bilayer of BiTeBr (Br-Bi-Te from the bottom) on BiTeBr (Te-Bi-Br from the bottom) with its upper layer shifted 5/12 of the cell's long diagonal from AbC CaB stacking, upper-case anion and lower-case cation sites, lettered from below, AbC AbC located at 1/3 by r2SCAN+rVV10 (remark: not checked against measurements) => interlayer sliding energy measured from the AbC AbC registry 10.74 meV per unit cell, spacing of the atomic planes bounding the van der Waals gap 3.071 Å
parallel bilayer of CdI2-type CaBr2 midway between AbC AbC and AbC BcA stacking, stacking listed bottom to top, anions in uppercase by r2SCAN+rVV10 (remark: not checked against measurements) => interlayer sliding energy measured from the AbC AbC registry 13.60 meV per unit cell, spacing of the atomic planes bounding the van der Waals gap 3.307 Å
parallel bilayer MgCl₂/PtSe₂ with MgCl₂ uppermost, stacking halfway between AbC AbC and AbC BcA (sites lettered from the bottom, anions in capitals), stacking sequence read from the bottom up, capital letters denote anions, lattice-matched by strain by HSE06-D3(BJ) on r2SCAN+rVV10 geometries (remark: not checked against measurements; sensitive to the layer spacing, which this method didn't relax) => interlayer sliding energy measured from the AbC AbC registry 18.05 meV per unit cell
SnSSe-on-HfSe₂ bilayer, AbC BcA stacked, with the SnSSe layer ordered S-Sn-Se upward, stacking sequence read from the bottom up, capital letters denote anions, lattice-matched by strain by optB86b-vdW (remark: not checked against measurements; sensitive to the choice of valence shells) => interlayer sliding energy measured from the AbC AbC registry 23.14 meV per unit cell, spacing of the atomic planes bounding the van der Waals gap 3.071 Å
AbC CaB-stacked parallel bilayer of MgBr₂ over ZrSe₂, stacking sequence read from the bottom up, capital letters denote anions, lattice-matched by strain by rev-vdW-DF2 (remark: not checked against measurements; sensitive to the choice of valence shells) => interlayer sliding energy measured from the AbC AbC registry 64.83 meV per unit cell, spacing of the atomic planes bounding the van der Waals gap 3.738 Å
bilayer of ZrSSe (Se-Zr-S from the bottom) on ZrSSe (S-Zr-Se from the bottom) with its upper layer shifted 5/6 of the cell's long diagonal from AbC CaB stacking, upper-case anion and lower-case cation sites, lettered from below, AbC AbC located at 1/3 by r2SCAN+rVV10 (remark: not checked against measurements) => interlayer sliding energy measured from the AbC AbC registry 58.02 meV per unit cell, spacing of the atomic planes bounding the van der Waals gap 3.489 Å
parallel bilayer of CdI₂-type ZnBr₂ on PtSe₂ in AbC BcA stacking, stacking sequence read from the bottom up, capital letters denote anions, lattice-matched by strain by rev-vdW-DF2 (remark: not checked against measurements; sensitive to the choice of valence shells) => interlayer sliding energy measured from the AbC AbC registry -0.98 meV per unit cell, spacing of the atomic planes bounding the van der Waals gap 3.158 Å
PtS₂ under PtSSe (S-Pt-Se from the bottom), AbC CaB-stacked bilayer, stacking sequence read from the bottom up, capital letters denote anions, lattice-matched by strain by DFT-LDA (remark: not checked against measurements) => interlayer sliding energy measured from the AbC AbC registry 199.57 meV per unit cell, spacing of the atomic planes bounding the van der Waals gap 3.562 Å, electrostatic potential of the top vacuum region relative to the bottom one 665.4 mV
parallel bilayer MgBr₂/HfSe₂ with MgBr₂ uppermost, stacking halfway between AbC AbC and AbC BcA (sites lettered from the bottom, anions in capitals), stacking sequence read from the bottom up, capital letters denote anions, lattice-matched by strain by rev-vdW-DF2 (remark: not checked against measurements; sensitive to the choice of valence shells) => interlayer sliding energy measured from the AbC AbC registry 17.25 meV per unit cell, spacing of the atomic planes bounding the van der Waals gap 3.314 Å
parallel bilayer of CdI2-type ZnI2 in AbC CaB stacking, stacking listed bottom to top, anions in uppercase by optB86b-vdW (remark: not checked against measurements; sensitive to the choice of valence shells) => interlayer sliding energy measured from the AbC AbC registry 73.42 meV per unit cell, spacing of the atomic planes bounding the van der Waals gap 4.145 Å
parallel bilayer of CdI2-type ZnCl2 on PtS2 in AbC CaB stacking, stacking sequence read from the bottom up, capital letters denote anions, lattice-matched by strain by rev-vdW-DF2 (remark: not checked against measurements) => interlayer sliding energy measured from the AbC AbC registry 59.39 meV per unit cell, spacing of the atomic planes bounding the van der Waals gap 3.648 Å, electrostatic potential of the top vacuum region relative to the bottom one 81.4 mV
a bilayer of ZrSSe (S-Zr-Se from the bottom) on ZrSe2 in AbC CaB stacking, sites lettered from the bottom, anions in capitals, strained to a common lattice by optB86b-vdW (remark: not checked against measurements; sensitive to the choice of valence shells) => interlayer sliding energy measured from the AbC AbC registry 82.29 meV per unit cell, spacing of the atomic planes bounding the van der Waals gap 3.514 Å
ZrSe₂ under SnSSe (Se-Sn-S from the bottom), AbC CaB-stacked bilayer, stacking sequence read from the bottom up, capital letters denote anions, lattice-matched by strain by DFT-LDA (remark: not checked against measurements; rough, as the gap is nearly or fully closed) => interlayer sliding energy measured from the AbC AbC registry 89.52 meV per unit cell, spacing of the atomic planes bounding the van der Waals gap 3.526 Å, electrostatic potential of the top vacuum region relative to the bottom one -109.9 mV